Calculated properties

Fe2PdNi (I4/mmm), (100) surface, 9.0 Å film / rMS-RPBEl / work function 4.4 eV
Au14ZnIn (No. 123), Pd at the Au position (Pd_{Au}) (site 2 of 5), 1 in 28 / r2SCAN+SOC / density of states within about 0.4 eV of the Fermi level 0.319 states/eV per atom